{"formula": "otherwise bare Si(001) 2×1 surface whose outermost layer is Ge", "case": "reaction CH2* → CH* + H* (decomposition of an adsorbed fragment; the group's H moves to a surface Ge atom that is three or more bonds from its site) bridging neighbouring atoms of two dimers in one row (Ge and Ge), simulation cell of area 2.36 nm²", "xc": "r²SCAN+rVV10", "remark": "a state with two lone dangling bonds may have a lower, spin-polarized form; the surface rearranged as it relaxed", "change in the supercell's outward dipole moment upon forming the adsorbed products from the surface before the step [e Å]": -0.01}